gaseous ZnCpCl⁺, doublet, rearranged, cation of: chloro(cyclopentadienyl)zinc by ωB97X-D3(BJ) → shortest Zn–C distance 2.017 Å, d(Zn–Cl) 2.060 Å
gaseous ZnCp2 by PBE0-D3(BJ) → smallest Zn-C interatomic distance, central atom to ligand 1.977 Å, longest Zn–C coordination distance at the Zn center 3.293 Å, IAO partial charge of the central Zn atom 1.47 e, net atomic charge of the central zinc atom by Bader partitioning 0.96 e